1. ordered NaMg0.5Zn0.5Sb0.75As0.25 (Fmm2, orthorhombic): DFT (r2SCAN) (remark: doubtful: the cell and its end members may not have kept one structure) ΔE_mix vs. P-4m2 Na2MgZnAs2 and P-4m2 Na2MgZnSb2 0.283 meV per atom